Computed values

Task: estimate the DFT (LDA) result for intermetallic TaW3Ir2 (space group Cmmm).
Answer: formation energy per atom -0.19 eV/atom

Q: What does DFT (LDA) give for ordered Hf0.5Zr0.5TaN2 (space group R3m) (remark: doubtful: it includes the strain energy of another functional's geometry)?
A: The formation energy per atom is -1.97 eV/atom.

Task: estimate the DFT-r2SCAN result for the vanadium molybdenum carbide V3MoC4 (space group I4/mmm) (remark: doubtful: two programs disagree under PBEsol).
Answer: formation energy per atom -0.42 eV/atom

Task: estimate the DFT-r2SCAN result for Ni2InBi3 (space group Amm2).
Answer: formation energy per atom 0.15 eV/atom

As measured, TiB (orthorhombic, Pnma) has a formation enthalpy of -160.2 kJ/mol (298 K).
Task: estimate the DFT-r2SCAN result for the titanium boride TiB (space group I4_1/amd).
Answer: formation energy per atom -0.87 eV/atom

Q: What does optB86b-vdW give for MgZrCoIn (space group F-43m)?
A: The formation energy per atom is -0.16 eV/atom.

Q: What does MACE-MPA-0 (machine-learned potential) give for intermetallic Ag5Pd3 (space group P2/m)?
A: The formation energy per atom is -0.05 eV/atom.

Q: What does PET-OMat-S (machine-learned potential) give for the samarium titanium aluminum nitride SmTi2AlN (space group P4/mmm)?
A: The formation energy per atom is -0.76 eV/atom.

Q: What does DFT-r2SCAN give for intermetallic Sc4FeIr (space group P4/mmm) (remark: doubtful: it includes the strain energy of another functional's geometry)?
A: The formation energy per atom is -0.37 eV/atom.

Q: What does PET-OMat-S (machine-learned potential) give for Ni3GeTe4 (space group I-42m)?
A: The formation energy per atom is -0.10 eV/atom.

Task: estimate the MACE-MPA-0 (machine-learned potential) result for TaNbO (space group P4mm) (remark: doubtful: it includes the strain energy of another functional's geometry).
Answer: formation energy per atom -1.15 eV/atom

Task: estimate the DFT-PBEsol result for the indium hafnium nitride In2Hf3N4 (space group P-3m1).
Answer: formation energy per atom -0.61 eV/atom

Task: estimate the DFT-PBEsol result for ordered CoPSe0.75S0.25 (space group R3).
Answer: formation energy per atom -0.58 eV/atom

Task: estimate the DFT-r2SCAN result for SrHOCl (space group P6_3mc).
Answer: formation energy per atom -2.36 eV/atom

Task: estimate the PET-MAD-S 1.6 (machine-learned potential) result for AlCa2NS2 (space group Cmc2_1).
Answer: formation energy per atom -1.89 eV/atom

Q: What does PET-OMat-S+D3(BJ) (machine-learned potential) give for C2H16Ga9N (space group P21)?
A: The formation energy per atom is 0.15 eV/atom.